Calculated properties

- delta-tungsten mononitride: RPBE mean density of states in a window of roughly ±0.4 eV centred on EF 0.503 states/eV per atom